First-principles data

When adsorption system of SiF4 on hydroxylated In2O3(111) (bixbyite), 3.4 bridging OH nm^-2 (coverage 0.56 per nm², intact) is calculated with RPBE-D3//r2SCAN+rVV10 (remark: not checked against measurements), the adsorption energy (negative if bound) is -1.00 eV.
When Ru(cymene)(chd) adsorbed on Ru(10-15) precovered with 11.8 H per nm² (1.69 nm² cell, chd: 1,3-cyclohexadiene, cymene: p-cymene) is calculated with rev-vdW-DF2 (remark: this method missed its lab check on clean surfaces; an adsorbate's ring lies on the surface, and has nearly left its metal; an adsorbed state may be short-lived; it may split as it lands), the adsorption energy (negative if bound) is -3.52 eV and the change in adsorption energy from the clean surface (positive if weaker) is 2.15 eV.
We ran optB88-vdW//rev-vdW-DF2 on SiH2Cl2* on Si-terminated CoSi2(111) precovered by CO* at 3.6 nm⁻² (1.12 nm² cell) (remark: the same calculation in rev-vdW-DF2 missed its lab check on clean surfaces) and found that its adsorption energy (negative if bound) is -0.58 eV and its change in adsorption energy from the clean surface (positive if weaker) is -0.13 eV.
We ran r2SCAN+rVV10 on acetic acid adsorbed on AlN(10-10), with one OH on each top Al and one H on each top N (coverage 1.08 per nm², intact) (remark: not checked against measurements; the surface is metastable, as it has a lower form) and found that its adsorption energy (negative if bound) is -0.90 eV.
When dicobalt hexacarbonyl tert-butylacetylene adsorbed on chlorinated rutile TiO2(110), with 2.6 terminal Cl and 2.6 bridging Cl per nm² (coverage 0.44 per nm², intact) is calculated with RPBE-D3//r2SCAN+rVV10 (remark: not checked against measurements; depends on the slab's thickness), the adsorption energy (negative if bound) is -0.78 eV.
We ran r2SCAN+rVV10 on NO on the fluorinated β-Ga2O3(010) surface carrying 2.9 terminal and 8.7 bridging F atoms per nm² (coverage 0.73 per nm², intact) (remark: not checked against measurements; the surface is metastable, as it has a lower form) and found that its adsorption energy (negative if bound) is -0.75 eV.
We ran rev-vdW-DF2//r2SCAN+rVV10 on Ta(NtBu)(NEt2)3 adsorbed on bare In0.5Ga0.5As(110) (coverage 0.51 per nm², intact) (remark: the same calculation in r2SCAN+rVV10 missed its lab check; the alloy is an ordered stand-in) and found that its adsorption energy (negative if bound) is -1.08 eV.
When SiH4 adsorbed on Si-terminated tetragonal MoSi2(112) precovered with 3.6 (Cp) per nm² (1.65 nm² cell) is calculated with RPBE//rev-vdW-DF2 (remark: the same calculation in rev-vdW-DF2 missed its lab check on clean surfaces; the search may have missed a lower arrangement of the layer), the adsorption energy (negative if bound) is 0.18 eV.
We ran r2SCAN+rVV10//rev-vdW-DF2 on TiCpCl3 adsorbed on Si-terminated C54-TiSi2(111) precovered with 13.9 H per nm² (1.36 nm² cell) (remark: the same calculation in rev-vdW-DF2 missed its lab check on clean surfaces; the surface itself rearranges; may include a further rebuilding of the surface) and found that its adsorption energy (negative if bound) is -0.60 eV and its change in adsorption energy from the clean surface (positive if weaker) is -0.01 eV.
When SiMe3(NMe2) adsorbed on Si(111), with one OH on each top Si atom (coverage 0.87 per nm², intact) is calculated with r2SCAN+rVV10 (remark: not checked against measurements; an idealized termination), the adsorption energy (negative if bound) is -0.75 eV.
We ran rev-vdW-DF2 on Al(C2H5)Cl2 adsorbed on Al/Cu-terminated θ-CuAl2(101) (remark: this method missed its lab check) and found that its adsorption energy (negative if bound) is -1.50 eV and its formation energy (against Al(s), CH4(g), HCl(g) and H2(g)) is -2.26 eV.
When MgCp2 adsorbed on Ge(100)-(2×1), with one OH and one H on each dimer, and every OH on the same side of the row (coverage 0.78 per nm², intact) is calculated with ωB97M-V//r2SCAN+rVV10 (remark: not checked against measurements; partly dissociated, with a bond stretched by over 18%), the adsorption energy (negative if bound) is -1.11 eV.
We ran ωB97M-V//r2SCAN+rVV10 on HCOOH(ads) on bare monoclinic-phase HfO2(001) (coverage 0.95 per nm², intact) (remark: the surface is metastable, as it has a lower form; at best metastable, as a reacted form is lower in r2SCAN+rVV10; a bond of the surface opens) and found that its adsorption energy (negative if bound) is -2.91 eV.
We ran HSE06-D3//r2SCAN+rVV10 on Si2H6 adsorbed on fluorinated rutile SnO2(110), with 4.7 terminal F and 4.7 bridging F per nm² (coverage 0.78 per nm², intact) (remark: not checked against measurements; the gap nearly closes, so it's sensitive to the cell and method; depends on the slab's thickness; at best metastable, as a reacted form is lower in r2SCAN+rVV10) and found that its adsorption energy (negative if bound) is -0.40 eV.
When EtOH adsorbed on bare GaSb(110) (coverage 0.63 per nm², intact) is calculated with RPBE-D3//r2SCAN+rVV10 (remark: the same calculation in r2SCAN+rVV10 missed its lab check), the adsorption energy (negative if bound) is -0.70 eV.
When cyclo[CH(SiH3)CHCHCHCH]/Mo5Si3(110) adsorption system (Si-terminated surface) is calculated with RPBE//rev-vdW-DF2 (remark: the same calculation in rev-vdW-DF2 missed its lab check; some starts fell apart, so it may be short-lived), the adsorption energy (negative if bound) is -0.39 eV and the formation energy (against SiH4(g), CH4(g) and H2(g)) is 6.28 eV.
We ran rev-vdW-DF2 on MoOF4 on O/Mo(110) at an O precoverage of 10.7 atoms/nm² (1.12 nm² cell) (remark: this method missed its lab check on clean surfaces; the layer rearranges into a higher form than its reference, and a lower one may exist; an adsorbed state may be short-lived; the layer has a lower arrangement that the search missed) and found that its adsorption energy (negative if bound) is -1.63 eV.
When hexafluorobutadiene adsorbed on bare MgO(100) (coverage 0.71 per nm², intact) is calculated with rev-vdW-DF2//r2SCAN+rVV10 (remark: not checked against measurements; at best metastable, as a reacted form is lower in r2SCAN+rVV10), the adsorption energy (negative if bound) is -0.77 eV.
When SiH4 adsorbed on the Si-terminated TaSi2(10-12) surface pre-covered by 15.7 F nm⁻² (1.53 nm² cell) is calculated with r2SCAN+rVV10//rev-vdW-DF2 (remark: the same calculation in rev-vdW-DF2 missed its lab check on clean surfaces; the surface itself rearranges; the layer rearranges into a lower form than its reference; an adsorbed state may be short-lived; it may split as it lands; the layer has a lower arrangement that the search missed; the search may have missed a lower arrangement of the layer; may include a further rebuilding of the surface), the adsorption energy (negative if bound) is -0.29 eV.
When SiHCl3 on CoSi(100) with mixed Co/Si termination and an iPr-amd precoverage of 1.3 per nm² (1.56 nm² cell, iPr-amd: N,N'-diisopropylacetamidinate) is calculated with RPBE//rev-vdW-DF2 (remark: the same calculation in rev-vdW-DF2 missed its lab check on clean surfaces), the adsorption energy (negative if bound) is 1.02 eV.
When the WBr5 adsorbate on a tetragonal WSi2(112) slab with Si termination and a pre-existing Si adlayer of 14.5 atoms/nm² (1.24 nm² cell) is calculated with r2SCAN+rVV10//rev-vdW-DF2 (remark: the same calculation in rev-vdW-DF2 missed its lab check on clean surfaces; it may split as it lands; the search may have missed a lower arrangement of the layer), the adsorption energy (negative if bound) is -3.68 eV and the change in adsorption energy from the clean surface (positive if weaker) is 0.07 eV.
We ran ωB97M-V//r2SCAN+rVV10 on NH2 on amorphous Ta2O5 with 4.7 OH/nm² (coverage 0.79 per nm², intact) (remark: not checked against measurements; one small patch, and a learned potential made the glass; the surface is metastable, as it has a lower form; at best metastable, as a reacted form is lower in r2SCAN+rVV10) and found that its adsorption energy (negative if bound) is -0.85 eV.
When SiH4 adsorbed on the Si-terminated Mo3Si(110) surface pre-covered by 8.9 Cl nm⁻² (1.35 nm² cell) is calculated with optB88-vdW//rev-vdW-DF2 (remark: the same calculation in rev-vdW-DF2 missed its lab check on clean surfaces), the adsorption energy (negative if bound) is -0.20 eV.
We ran HSE06-D3//r2SCAN+rVV10 on acetylacetone (enol) adsorbed on β-Si3N4(0001) with 6.0 Cl and 6.0 NH per nm² (coverage 0.67 per nm², intact) (remark: not checked against measurements) and found that its adsorption energy (negative if bound) is -0.44 eV.